Compound, Case, Method, Remark, "Solute binding energy at the most stable site relative to a substitutional site in bulk NiAl, negative if bound [eV]"
Cl substituting for Ni at the coincidence interface of NiAl(110) with O-terminated α-quartz SiO2(0001), "one solute atom per 1.74 nm², matched at 15:8 surface cells, rotated by 30°, SiO2 strained by 2.9% and 0.8%", r2SCAN, "not checked against measurements; an idealized interface, with no sites tried inside the SiO2; the partner has distorted; the solute relaxes over 1 Å off that site", -5.57